DFT results

2H-carborundum (P63mc), V_C^0 defect, simulation box of 48 atoms / PBEsol / mean outward shift of the defect site's first shell of neighbours: -0.035 Å / largest shift of a host atom: 0.065 Å
orthorhombic SrCu2O3 (Pmmn), (100) facet, 6.0-Å-thick slab / r2SCAN (remark: doubtful) / work function: 3.9 eV
monoclinic ScAl2InO6 (Cm) / r2SCAN / energy of mixing from ScAl3O6 and ScIn3O6 in the Cm structure: 29.07 meV/atom
orthorhombic PdNiGeSi (Pmc21) / MACE-MPA-0 (machine-learned potential) / energy of formation: -0.4 eV per atom
monoclinic GeZrO4 (P21/m) / PBE / shortest distance between two atoms: 1.786 Å
monoclinic ZrSnSSe3 (Cm) / PBE / calculated widest gap near the Fermi level: 0.350 eV / calculated gap between filled and empty levels: 0.350 eV
hexagonal LiFeN (P63mc), (11-20) facet, 8.8-Å-thick slab / PBEsol (remark: doubtful) / surface energy: 1.7 J/m²
rock-salt lead monoselenide, (001) facet, 12.2-Å-thick slab / HSE06@PBE / ionization potential: 4.6 eV